Computed values

| formula | symmetry | theory | density of electronic states g(E) within roughly 0.2 eV on either side of the Fermi level [states/eV per atom] |
|---|---|---|---|
| V2CO | P63/mmc | LDA | 0.625 |